Calculations on anatase TiO2 with 1 Zn for Ti and 1 interstitial Zn in 16 formula units (lowest arrangement found, stress-free, space group Pmm2) with r2SCAN+rVV10 (remark: not checked against measurements) yield a smallest unit-cell parameter of 3.797 Å, a median of the lattice constants a, b and c of 3.828 Å, a largest lattice constant of 9.505 Å, a cell volume per formula unit of 34.54 Å³ and a max. displacement from ideal site of 0.38 Å.
Calculations on α-PbO2-type TiO2 with 1 Pb for Ti and 2 F for O in 16 formula units (lowest arrangement found, stress-free, space group P1) with r2SCAN+rVV10 (remark: not checked against measurements; the α-PbO2-type cell is partly reconstructed; the α-PbO2-type cell's phonons weren't tested) yield a smallest unit-cell parameter of 4.597 Å, a median of the lattice constants a, b and c of 4.988 Å, a largest lattice constant of 5.546 Å, a cell volume per formula unit of 31.78 Å³ and a max. displacement from ideal site of 0.55 Å.
Calculations on Mg/Sb co-substituted anatase TiO$_2$ with 1 Mg and 2 Sb on the Ti sublattice per 16 f.u. (stress-free C2 structure, lowest-energy arrangement identified) with r2SCAN+rVV10 (remark: not checked against measurements) yield a smallest unit-cell parameter of 3.799 Å, a median of the lattice constants a, b and c of 3.799 Å, a largest lattice constant of 9.622 Å, a cell volume per formula unit of 34.72 Å³ and a max. displacement from ideal site of 0.11 Å.
Calculations on α-PbO$_2$-structured TiO$_2$ with 1 Zn_Ti and 2 Ta_Ti substitutions in 16 formula units (stress-free C2 structure, lowest-energy arrangement identified) with r2SCAN+rVV10 (remark: not checked against measurements; the α-PbO2-type cell's phonons weren't tested) yield a smallest unit-cell parameter of 4.567 Å, a median of the lattice constants a, b and c of 4.917 Å, a largest lattice constant of 5.535 Å, a cell volume per formula unit of 31.07 Å³ and a max. displacement from ideal site of 0.12 Å.